Simulation summary

## amorphous InGaZnO4 quenched at 270 K/ps, In atom (bonded to 5 O at 2.02 to 2.37 Å), no defects, quench #8
r²SCAN results
remark: such values missed their lab check, which had only other elements; a learned potential made the glass
¹¹⁵In nuclear quadrupole coupling constant (C_Q): -159 MHz
electric field gradient asymmetry parameter: 0.40

## adlayer of NH3 on the Al-terminated (100) surface of RuAl, 1.07 nm² of surface per periodic cell
r2SCAN+rVV10//rev-vdW-DF2 results
remark: not checked against measurements
coverage-averaged adsorption energy at 0.9/nm², per adsorbate, negative when stable: -1.00 eV
coverage-averaged adsorption energy at 3.7/nm², per adsorbate, negative when stable: -0.83 eV